First-principles data

At the PBE level, neutral antisite tellurium on the hafnium sublattice in a sheet of HfTe₂ (hafnium ditelluride) (36-atom cell) shows a work function φ of 4.56 eV.
According to PBEsol, CsBC₇ (Amm2, no. 38) has a calculated electronic band gap of 0.40 eV.
At the optB86b-vdW level, the (0 1 0) face of In₃PAsSb (Cm, no. 8) (8.9 Å film) shows an E_vac − E_VBM of 4.99 eV.
According to r2SCAN, the (0 1 0) face of MnP-type palladium monogermanide (8.9 Å film) (remark: doubtful: it includes the strain energy of another functional's geometry) has a surface energy σ of 1.28 J m-2.
At the MS2 level, the (0 1 0) face of RbBSe₃ (P2₁/c, no. 14) (18.4 Å film) (remark: doubtful: it includes the strain energy of another functional's geometry) shows a surface energy σ of 0.11 J m-2.
At the PBE level, a neutral barium vacancy (site 2 of 2) in 4H-barium ruthenate (P6₃/mmc, no. 194) (40-atom cell, from the pure elements) (remark: doubtful: it includes the strain energy of another functional's geometry) shows a ΔEf of 5.73 eV.
At the PBE level, the (10-10) surface of 4H-ZnS (P63mc) (6.7 Å film) shows a mean nearest-neighbour distance of 2.259 Å, a slab thickness d between the centres of the outermost atoms of 6.061 Å and a shortest interatomic distance of 2.207 Å.
At the TPSS level, a neutral hydrogen vacancy in fluorite-type lutetium dihydride (24-atom cell) shows a density of states N(E) averaged over approximately EF ± 0.4 eV of 0.233 states/eV per atom.
According to LDA, a substitutional fluorine impurity at the oxygen site in HfTiNO (R3m, no. 160) (25% F) has a density of states N(E) averaged over approximately EF ± 0.4 eV of 0.461 states/eV per atom.
According to SevenNet-l3i5 (machine-learned potential), Ga₃Al₂P₄As (R3m, no. 160) (remark: without LO-TO splitting) has a top zone-centre optical mode of 409 cm-1.
According to PW91, the (1 1 0) face of B2 MnRh (12.7 Å film) has a density of states N(E) averaged over approximately EF ± 0.2 eV of 0.905 states/eV per atom, an electron spin polarization in an energy window around EF of 53.80 % and a largest local magnetic moment (spin contribution) of 3.956 μ_B.
According to PBE, IrCoSi₂ (P2₁, no. 4) has a bulk elastic modulus of 237 GPa.
At the SCAN level, a slab cut parallel to the (001) plane of TiO₂ (titanium dioxide) (about 14 Å thick, with S for the outermost O) shows an E_vac − E_VBM of 7.49 eV.
According to RPBE, a freestanding sheet of Pd₂Pt₂Te₃SeS₄ (remark: doubtful: it includes the strain energy of another functional's geometry) has a mixing enthalpy ΔH_mix with respect to PdPtSe₂S₂ and PdPtTe₂S₂ in the same 2D structure of -1.030 meV per atom.
At the rev-vdW-DF2 level, the (112̄0) face of WC-type niobium nitride (P6̄m2, no. 187) (8.8 Å film) shows a density of states N(E) averaged over approximately EF ± 0.2 eV of 0.549 states/eV per atom.
According to PBE, a substitutional phosphorus impurity at the sulfur site in a sheet of TiS₂ (titanium disulfide) (1 in 24) has a ΔE_sub of 2.05 eV.
According to HSE06@PBE, Bi₄Sb₂Te₉ (C2/m, no. 12) has a calculated minimum vertical band gap of 0.379 eV.
At the PBE level, the (1 1 0) face of ZrS (zirconium monosulfide) (P4/nmm, no. 129) (7.7 Å film) shows a surface energy σ of 0.63 J m-2.
At the SevenNet-0 (machine-learned potential) level, a substitutional chlorine impurity at the sulfur site (site 2 of 2) in Hf₂SSeTe₂ (Cm, no. 8) (1 in 4) (remark: doubtful: it includes the strain energy of another functional's geometry) shows a ΔE_sub of -0.12 eV.
At the optB88-vdW level, a substitutional nitrogen impurity at the carbon site in NbSiC₂ (P4̄m2, no. 115) (1 in 16) shows a density of states N(E) averaged over approximately EF ± 0.4 eV of 0.502 states/eV per atom.
According to PBEsol, ZrCuSi₂ (P4/nmm, no. 129) has a density of states N(E) averaged over approximately EF ± 0.4 eV of 0.391 states/eV per atom.
At the PBE level, the (1 0 0) face of MnFeCo (Fmm2, no. 42) (5.5 Å film) shows a density of states N(E) averaged over approximately EF ± 0.2 eV of 1.329 states/eV per atom, an electron spin polarization in an energy window around EF of -15.21 % and a largest local magnetic moment (spin contribution) of 3.888 μ_B.
At the PBEsol level, a neutral oxygen vacancy (site 3 of 3) in MnV₂O₆ (manganese metavanadate) (C2/m, no. 12) (27-atom cell) shows an average outward displacement of the defect's nearest neighbors of -0.024 Å and a largest displacement magnitude among host-lattice atoms of 0.199 Å.
At the PBEsol level, TiHfZrNbO₈ (Pmmm, no. 47) shows a D_calc of 6.287 g/cc, a mean nearest-neighbour distance of 2.025 Å, a cell parameter a of 3.126 Å, a lattice parameter b of 6.728 Å, a c of 6.761 Å and an average distance between Hf and its 6 nearest neighbours of 2.073 Å.